the gas-phase silylation NbH3Cp2 + SiH4 → NbH2(SiH3)Cp2 + H2 was studied in ωB97X-D3(BJ), where its Nb-H distance (reacting bond in the first reactant) equals 1.74 Å, its Nb-H Mayer bond order (reacting bond in the first reactant) equals 0.85, its Hirshfeld charge on the Nb in the first reactant equals 0.41 e, its H-Si distance (reacting bond in the second reactant) equals 1.48 Å and its H-Si Mayer bond order (reacting bond in the second reactant) equals 0.96.